Calculated properties

Task: estimate the G0W0@r2SCAN + r2SCAN relaxation energies result for the Cᵢ defect in HfO₂ (space group P4₂/nmc, No. 137) (remark: a lower state may be missing; the host's gap may be too narrow; not converged with the cell's size; not checked against measurements).
Answer: (+2/-2) transition level above the valence band 3.91 eV

Task: estimate the r2SCAN+rVV10 result for one N2 molecule in borosilicate glass with four B to 15 Si (modelled as Si30B8O72) (at one cell's bottleneck, in a ring of 6 Si, 2 B and 8 O atoms, centred 1.99 Å from the nearest atom of the undisturbed glass, closest contact N to O 2.64 Å, at the transition state) (remark: the glass is a bond-switching model).
Answer: ω_harm of the guest (highest mode, fixed host) 2490 1/cm, 2nd highest harmonic normal-mode frequency of the gas species with the glass network fixed 270 1/cm, 3rd highest harmonic frequency of the guest (host atoms fixed) 210 1/cm, harmonic wavenumber ν̃ of the 4th highest guest mode in a rigid glass matrix 110 1/cm and harmonic wavenumber ν̃ of the 5th highest guest mode in a rigid glass matrix 70 1/cm

Q: What does r2SCAN give for an O atom (bonded to 3 Ga; 3.59 Å from the defect) at an O vacancy holding one H (charge -1; as H on metal; the missing O was bonded to 1 In and 2 Ga; nearest metals In at 1.9 Å, Ga at 2.0 Å, Ga at 2.8 Å, Ga at 3.5 Å and Ga at 3.6 Å) in amorphous ternary oxide containing indium and gallium in a mole ratio of 1 to 5 (remark: not checked against measurements; a learned potential made the glass; it may ionize in a larger cell; metals trap two of the electrons, and in HSE06 such forms are almost never as stable as charge +1; without the cell's charged background, about 0.2 eV higher per unit of positive charge; with the core hole its sign may differ)?
A: The initial-state contribution to the O 1s binding energy shift from the average over O atoms in the defect-free film is 0.21 eV and the initial-state contribution to the O 1s binding energy shift, referenced to the same atom with no defect present is -0.10 eV.

Q: What does r2SCAN give for the P_Se-V_Se associate in 2H-WSe₂ (2H polytype, at the measured lattice, charge -1, C1 symmetry, local vibrational mode: the highest of 3)?
A: The harmonic frequency ω is 379 1/cm.

Task: estimate the PBEsol on rescaled r2SCAN geometries result for a freestanding 0.68-nm-thick (112)-oriented thin film of NbAs (space group I4₁md, No. 109) (6-atomic-layer slab, asymmetric termination, ordered F adsorption on the Nb-terminated top side at a coverage of 3.2 × 10¹⁴ atoms/cm²) (remark: this method missed its lab check on elements' work functions).
Answer: (Φ_top + Φ_bottom)/2 4.48 eV

Task: estimate the transition-state theory on r2SCAN+rVV10 result for the etch step (*N)Si(OH)3 + H2O(g) + H2O(g) → *NH + H2O(g) + Si(OH)4(g) (H2O breaking the last Si-N back bond, with a second H2O as the proton's relay; once the site has reacted with 2 H2O) on β-Si₃N₄(0001) with a mixed termination of 6.0 OH nm⁻² and 6.0 NH nm⁻² (1.50 nm² surface cell) (remark: this method missed its lab check on barriers; a higher saddle may lie on the way; the reference surface relaxed to a lower form; the surface is metastable, as it has a lower form).
Answer: log₁₀[k(25 °C)/s⁻¹] for reaction from the adsorbed complex -18.7, log₁₀[k(250 °C)/s⁻¹] for reaction from the adsorbed complex -6.3 and log₁₀[k(600 °C)/s⁻¹] for reaction from the adsorbed complex 0.2

Task: estimate the PBE0-D3(BJ)//ωB97X-D3(BJ) result for the prereactive complex in the gas-phase abstraction reaction of RuCl₄ with CH₃ forming RuCl₃ and CH₃Cl (in the doublet electronic state) (remark: not checked against measurements; a ground state's spin is unsure).
Answer: enthalpy relative to the separated reactants at 298 K -106.1 kJ mol⁻¹

Task: estimate the r2SCAN+rVV10 result for (Li, Ta)-codoped GaN in the rocksalt structure (12.5% and 12.5% of cation sites, respectively) (zero external stress, random alloy modelled by one Ga₃₆Li₆Ta₆N₄₈ SQS) (remark: this method missed its lab check).
Answer: energy above the wurtzite phase 372.5 meV per formula unit

Task: estimate the LC-ωPBE-D3(BJ)/SMD//B3LYP-D4 result for Y-O bond breaking by HCl(aq) in Y₂O₃ modeled as an Y(OH)₂(H₂O)-OY(OH)₂(H₂O) cluster (explicit solvation by 3 extra waters, 1 molar etchant in preassociated form, bond from metal to entering group formed first) (remark: this method missed its lab check; includes the metal's uptake of water; the metal may hold too few waters; forms with a further bridge, which can be much lower, were left out).
Answer: intermediate free energy referenced to the free reactants (bond not yet broken, entering group other than water bonded to the metal, 25 °C) -135.6 kJ mol⁻¹ and Gibbs free energy of the product complex relative to the separated reactants at 25 °C -108.6 kJ mol⁻¹

Q: What does HSE06 give for an O vacancy near the interface of SiO₂ on the polar faces of Al₀.₂₅Ga₀.₇₅N (amorphous SiO₂ on Al₀.₂₅Ga₀.₇₅N(0001) (metal polarity), interface 1, 1.4 Å into the SiO₂, site with 1 bonds to Ga and 2 to Si) (remark: one site in one model; one charge is only metastable; includes a wider rearrangement of the stack; not converged with the cell's size; this method missed its lab check)?
A: The 0/-1 trap level above the Al₀.₂₅Ga₀.₇₅N valence band edge is 3.76 eV, the conduction band minimum of Al₀.₂₅Ga₀.₇₅N minus the (0/-1) charge transition level is -0.04 eV, the 0/-1 CTL referenced to the VBM of amorphous SiO₂ is 4.76 eV and the thermodynamic transition level (0/-1), energy below the conduction band minimum of amorphous SiO₂ is 2.71 eV.

Q: What does RPBE//r2SCAN+rVV10 give for the reaction Al-O-H* + ZrCl4 → Al-O-ZrCl3* + HCl (next cycle's ligand exchange; following O-H* + AlMe3 → O-AlMe2* + CH4 and then O-AlMe2* + H2O → O-AlMe(OH)* + CH4 and then O-AlMe(OH)* + H2O → O-Al(OH)2* + CH4; the grafted Al is bonded to one O and one OH of the surface) on α-cristobalite SiO2(101) with 4.9 single silanols per nm² (1.63 nm² cell) (remark: r2SCAN+rVV10 missed its lab check on barriers; the starting surface has a lower form)?
A: The forward barrier from the adsorbed state is 0.82 eV, the E_TS relative to the separated reactants is 0.44 eV, the reverse barrier from the adsorbed products is 0.17 eV and the overall barrier for reaction and desorption, taken as the largest uphill energy difference from any earlier to any later state is 0.82 eV.

Task: estimate the r2SCAN ΔSCF on HSE06 geometries result for a Ga atom (bonded to 3 O at 1.84 to 1.97 Å; 1.5 Å from the defect's centre; 3.8 Å into the amorphous InGaZn4O7 from the interface) at an O vacancy (charge 0; 2.7 Å into the amorphous InGaZn4O7 from the interface) in a stack of amorphous HfO₂/amorphous InGaZn₄O₇ heterostructure (remark: atoms' shifts narrowly missed their lab check; one small model of the interface).
Answer: core-level shift (CLS) of Ga 2p from its mean binding energy inside the pristine (defect-free) amorphous InGaZn₄O₇ -0.42 eV